Formula & Symmetry & Method & TD-DFT reflectivity R at λ = 58.4 nm [%] & TD-DFT reflectivity R at λ = 30.4 nm [%] & 1/α at 58.4 nm (TDDFT) [nm] & 1/α at 30.4 nm (TDDFT) [nm] \\
\hline
As₄Ba₃Pt₄ & Immm, no. 71 & r²SCAN & 11.4 & 0.79 & 7.6 & 23.2 \\